r2SCAN run on Al substituting for Si at the coincidence interface of Si-terminated NiSi2(111) with O-terminated α-quartz SiO2(0001), most stable site, one solute atom per 0.88 nm², matched at 7:4 surface cells, rotated by 19.1°, SiO2 strained by 2.4% and 2.4% (remark: an idealized interface, with no sites tried inside the SiO2; the partner has distorted) finished: r_min(Al–O) measured from the solute = 1.71 Å, QTAIM charge of the Al solute = 2.39 e, atomic magnetic moment of the Al solute, Hirshfeld partitioning = 0.00 μ_B, V_Vor(Al solute) = 13.8 Å³